First-principles data

crystal & symmetry & case & functional & remark & result \\
\hline
carbon & Fd3̄m, cubic & La on a lattice site & DD-RSH-CAM & not converged with the cell's size; less sure for a partly filled d or f shell; this method missed its lab check & ε(+/0) − Ev 2.28 eV; Ec − ε(+/0) 3.27 eV; ε(0/-) − Ev 2.91 eV; Ec − ε(0/-) 2.64 eV \\
wurtzite CdS & P63mc & As on S's site & HSE06 & a charge may not be stable; an unsure finite-size correction; not checked against measurements & ε(5+/3+) − Ev 0.05 eV; Ec − ε(5+/3+) 2.18 eV \\
an adatom of Au on the Se face on free-standing monolayer MoSSe (Janus 2H) & - & - & r²SCAN+rVV10 + SOC & such values missed their lab check & ε(+/0) − Ev 0.02 eV; Ec − ε(+/0) 1.57 eV; CTL (+1/0) w.r.t. vacuum -5.79 eV; ε(0/-) − Ev 1.32 eV; Ec − ε(0/-) 0.28 eV; CTL (0/-1) w.r.t. vacuum -4.50 eV \\
zinc-blende GaAs & F-43m & N on As's site next to a vacancy of As, in its lowest form at each charge & r2SCAN & - & ε(+/-) − Ev 0.52 eV; shift per unit pressure of the (+1/-1) defect level measured from the valence band edge, ET − EV -52 meV/GPa; rate of change with pressure of EC − ET for the (+1/-1) level 163 meV/GPa \\
Br adatom on a freestanding h-BN monolayer & - & - & r²SCAN+rVV10 & such values missed their lab check & ε(+/0) − Ev -0.93 eV; CTL (+1/0) w.r.t. vacuum -6.97 eV; ε(0/-) − Ev 2.05 eV; CTL (0/-1) w.r.t. vacuum -3.99 eV \\
baddeleyite (zirconium dioxide) & - & W substitutional on Zr, lowest-energy structure taken separately for each charge & r2SCAN & not checked against measurements & ε(2+/+) − Ev 2.38 eV; shift per unit pressure of the (+2/+1) defect level measured from the valence band edge, ET − EV 7 meV/GPa; rate of change with pressure of EC − ET for the (+2/+1) level -7 meV/GPa \\
cassiterite (stannic oxide) & - & Pt interstitial defect & G0W0 from r²SCAN + r²SCAN relaxation energies & a lower state may be missing; spin-orbit coupling matters here, and is left out; less sure for a partly filled d or f shell; an unsure finite-size correction; a charge may not be stable; the host's gap may be too narrow; a doubtful quasiparticle; not converged with the cell's size; not checked against measurements & ε(4+/3+) − Ev 1.59 eV \\
hexagonal La2O3 & P-3m1 & Al on La's site, in its lowest form at each charge & DD-r²SCAN & not checked against measurements & ε(0/-) − Ev 5.33 eV; shift per unit pressure of the (0/-1) defect level measured from the valence band edge, ET − EV 12 meV/GPa; rate of change with pressure of EC − ET for the (0/-1) level -9 meV/GPa \\
Cl_S in free-standing monolayer 2H-MoS₂ under 4% biaxial tensile strain & - & - & r²SCAN+rVV10 & depends on the cell's size; a carrier spreads over the cell; such values missed their lab check & ε(+/0) − Ev 0.45 eV; Ec − ε(+/0) 0.43 eV; CTL (+1/0) w.r.t. vacuum -5.45 eV \\
β-silicon nitride & P6₃/m, hexagonal & C substitutional on Si, lowest-energy structure taken separately for each charge & HSE06 & not checked against measurements & ε(0/2-) − Ev 4.27 eV; shift per unit pressure of the (0/-2) defect level measured from the valence band edge, ET − EV 30 meV/GPa; rate of change with pressure of EC − ET for the (0/-2) level -16 meV/GPa \\
tungstenite (tungsten disulphide) & P6₃/mmc, hexagonal & Be substitutional on W & G0W0 from r²SCAN + r²SCAN+rVV10 relaxation energies & a lower state may be missing; not converged with the cell's size; not checked against measurements & ε(0/-) − Ev 0.35 eV; ε(-/2-) − Ev 1.11 eV \\
vacancy of Pd in free-standing monolayer PdS2 (pentagonal) & - & - & r²SCAN+rVV10 & such values missed their lab check & ε(+/0) − Ev -0.31 eV; Ec − ε(+/0) 1.74 eV; CTL (+1/0) w.r.t. vacuum -6.06 eV; ε(0/-) − Ev 0.81 eV; Ec − ε(0/-) 0.62 eV; CTL (0/-1) w.r.t. vacuum -4.94 eV \\